First-principles data

formula  symmetry  system  method  remark  result
Co2Sn3Si  Pn-3m  -  PET-OMAD-S (machine-learned potential)  -  elastic Debye temperature 308.7 K
CsRb2LaI6  R3  -  evGW@r2SCAN  -  theoretical smallest direct gap 6.766 eV
GaAl3AsSb3  P3m1  +2.4% uniaxial strain along [0001]  GGA-PBEsol  -  energy relative to the unstrained cell 5.112 meV/atom; uniaxial stress, positive in tension 2.481 GPa
AgScSnS4  Imma  -  r²SCAN  without LO-TO splitting  highest zone-center phonon frequency 357 cm⁻¹
MgCd4O5  I4/m  +2% biaxial strain in the (100) plane, other dimensions held  SevenNet-0 (machine-learned potential)  -  lowest optical phonon at the zone centre (negative if imaginary) -99.99 cm⁻¹
Mg3ZnS3Te  R3m  on the lattice of Cd3ZnS3Te  HSE  without LO-TO splitting  highest zone-center phonon frequency 310 cm⁻¹
LaCo3B2  P6/mmm  -  HSE  -  density of states within about 0.4 eV of the Fermi level 0.312 states/eV per atom; highest zone-centre vibration of the computed cell 658.2 cm⁻¹
Ti2PtPdGa2  P-6m2  -  r2SCAN-L  -  formation energy -0.70 eV per atom
Na2Cu2SnTe4  C2/m  -  DFT-LDA  -  density of states within about 0.2 eV of the Fermi level 0.354 states/eV per atom
GaB2N2P  I-4m2  -  PET-OMAD-S (machine-learned potential)  -  formation energy -0.39 eV per atom
B5NAs4  Imm2  -  GGA-PBEsol  doubtful: the gap is so narrow that the bands may be inverted  mean electron effective mass 0.36 electron masses
LaYGa2  P4/mmm  -  GGA-PBEsol  -  resistivity times mean free path, ρλ (mean over directions) 20.00 10⁻¹⁶ Ω m²; resistivity times mean free path, ρλ (in the basal plane) 17.80 10⁻¹⁶ Ω m²; resistivity times mean free path, ρλ (along c) 26.60 10⁻¹⁶ Ω m²; Poisson's ratio (Hill average) 0.280; longitudinal speed of sound in a polycrystal 4.135 km/s; transverse speed of sound in a polycrystal 2.286 km/s
WHfSi2  Imm2  -  HSE  without LO-TO splitting  highest zone-center phonon frequency 432 cm⁻¹
RhPt3Zn4  P4/mmm  +4.5% shear strain between [100] and [001]  DFT-LDA  -  density of states within about 0.2 eV of the Fermi level 0.206 states/eV per atom; energy relative to the unstrained cell 9.821 meV/atom; shear stress 5.186 GPa
ScNi2Al  P4/mmm  -  GGA-PBEsol  without LO-TO splitting  highest zone-center phonon frequency 327 cm⁻¹
SnSi7  I-42m  at 1 GPa  r²SCAN  -  volume 21.4 Å³ per atom